| compound | symmetry | system | measured | theory | calculated Eg (direct) [eV] |
|---|---|---|---|---|---|
| wurtzite aluminum phosphide | - | on the lattice of GaP | unstrained AlP (zincblende, F-43m): smallest direct gap = 3.58 eV (300 K) | PBE0 | 4.040 |
| GaAlCu2S4 | I-4 | - | - | PBE+D3(BJ) | 1.265 |